amorphous 54SiO2·24.8B2O3·21.2P2O5
functional: r2SCAN
remark: a learned potential made the glass
static dielectric constant: 4.14